First-principles data

tetragonal AgZn2InTe4 [I-42m] by r2SCAN, of the electrons alone, at long wavelengths -> birefringence δ 0.017, index of refraction (n) 2.951